Calculated properties

InGa$_{5}$N$_{6}$ (R3), neutral missing N atom (site 3 of 4), 24-atom host supercell
functional: SCAN
net spin magnetization integrated over the cell: 0.969 Bohr magnetons
largest local spin magnetic moment μ$_{spin}$: 0.116 Bohr magnetons

LuAl$_{3}$O$_{6}$ (R3), neutral missing Al atom (site 2 of 3), 40-atom host supercell
functional: r²SCAN
net spin magnetization integrated over the cell: 3 Bohr magnetons
largest local spin magnetic moment μ$_{spin}$: 0.383 Bohr magnetons

V$_{5}$Si$_{3}$ (P6$_{3}$/mcm), W-for-vanadium substitution (8-fold site), substituted fraction x = 1/20
functional: GGA-PBE
remark: doubtful
net spin magnetization integrated over the cell: 0.946 Bohr magnetons

In4As3Sb (R3m), Cd substituting for In (site 1 of 4), 25% Cd
functional: LDA
remark: doubtful
net spin magnetization integrated over the cell: 0.150 Bohr magnetons
largest local spin magnetic moment μ$_{spin}$: 0.124 Bohr magnetons